According to HSE06 + spin-orbit coupling, hole carriers in sulvanite Cu₃VS₄ (space group P4̄3m) has a maximum S²σ/τ at 300 K of 17 ×10¹⁰ W/(m K² s), a maximum S²σ/τ at 600 K of 45 ×10¹⁰ W/(m K² s) and a maximum S²σ/τ at 900 K of 66 ×10¹⁰ W/(m K² s).